DFT results

Compound; System; Functional; Remark; Result
clean Cu(111); "reaction Ru(dmbd)(CO)3 → Ru(dmbd)(CO)2* + CO* (Ru(dmbd)(CO)3 = tricarbonyl(2,3-dimethylbutadiene)ruthenium) at a full inhibitor layer of 3-hexyne (bound by hexyne → C6H9* + ½ H2; 2.7 per nm²), supercell area of 1.48 nm²"; r²SCAN+rVV10; -; "r‡(Ru–C) for the reacting atoms 3.09 Å; r‡(C–Cu) for the reacting atoms 3.66 Å"
bare Ru(0001); "reaction Ru(tmm)(CO)3 → Ru(tmm)(CO)2* + CO* (Ru(tmm)(CO)3 = tricarbonyl(trimethylenemethane)ruthenium) at a full inhibitor layer of trimethylamine (bound by NMe3 → C3H8N* + ½ H2; 3.2 per nm²), less one molecule per cell,, 1.57 nm² cell"; r²SCAN+rVV10; the inhibitors move aside, over an unknown barrier; "shorter forming-or-breaking Ru-C distance at the TS 2.06 Å; max of the two reacting Ru-C distances at the TS 2.78 Å; distance between the two reacting ruthenium atoms at the transition state 2.81 Å"